DFT-PBEsol predicts that alpha-VIr (Cmmm) has an average DOS within approximately ±0.2 eV of the Fermi level of 0.669 states/eV per atom and a ⟨vF⟩ of 2.810 10⁵ m/s.
HISS gives Mn7 Pd1 (Fm3̄m) (under biaxial strain of -3% in the (001) plane) an average DOS within approximately ±0.2 eV of the Fermi level of 0.352 states/eV per atom, a spin polarization P close to the Fermi level of -4.30 % and a largest local magnetic moment (spin contribution) of 3.755 Bohr magnetons.
optB86b-vdW gives Pd1 Ti1 Zr1 (P4/mmm) an average DOS within approximately ±0.2 eV of the Fermi level of 0.758 states/eV per atom.
DFT-HSE06 predicts that Ta2TiNb3 (R-3m) (on the lattice of Ta2Nb3V) has an average DOS within approximately ±0.2 eV of the Fermi level of 1.018 states/eV per atom.
HSEsol predicts that Ag2 Sr1 Y1 (P4/mmm) (same cell size and shape as SrCaAg₂) (remark: doubtful: the average over energy may be far from the value at the Fermi level itself, and can even change the other way) has an average DOS within approximately ±0.2 eV of the Fermi level of 0.688 states/eV per atom.
DFT-r2SCAN predicts that Cu1 Ni1 Sr2 (Amm2) has an average DOS within approximately ±0.2 eV of the Fermi level of 0.528 states/eV per atom, a ⟨vF⟩ of 4.421 10⁵ m/s, a ħω_p (directional average) of 3.526 eV and a bulk resistivity × MFP, directional mean of 21.53 10⁻¹⁶ Ω m².
DFT-HSE06 predicts that Cu1 Pd1 Sc2 (P4/mmm) has an average DOS within approximately ±0.2 eV of the Fermi level of 0.578 states/eV per atom, a ⟨vF⟩ of 5.912 10⁵ m/s, a GH of 41.70 GPa, an aggregate Young's modulus Y (VRH) of 110.1 GPa, a stiffness matrix element C11 of 153.2 GPa and a stiffness matrix element C12 of 74.69 GPa.
DFT-r2SCAN gives Pd4 Si3 Sn1 Y2 (Amm2) an average DOS within approximately ±0.2 eV of the Fermi level of 0.411 states/eV per atom.